Crystal; Space group; Functional; ε2^inter(0.5 eV); ε2^inter(0.75 eV); ε2^inter(1 eV); ε2^inter(1.25 eV); ε2^inter(1.5 eV); ε2^inter(2 eV)
Ag4Ca5; C2/m, #12; r²SCAN; 72; 40; 26; 17; 12; 7.5